SnBeAg2Se4 in I-42m, Se-site vacancy, under the most favorable growth conditions for the defect | r²SCAN+rVV10 with HSE06 band edges (remark: further charges may be stable) | formation energy with the Fermi level at midgap: 0.97 eV
(001) Rb2Cu(H2P2O7)2·2H2O surface in P-1, top layer O, then H, from the bulk band edges | HSE | valence band maximum below the vacuum level: 7.96 eV